First-principles data

When a free-standing (001) slab of monoclinic (P21/c) ZrO2 with 6 cation layers (2 × 1 lateral supercell, no passivation, Ba_Zr ×1 and V_O ×1 per 54 Å² cell, dopants in the mid-slab layers) is calculated with one-shot HSE06 on r²SCAN+rVV10 orbitals and geometries (remark: not checked against measurements; the doped film is only metastable), the E_sol per Ba (rocksalt BaO → monoclinic ZrO2) is 1.500 eV per Ba.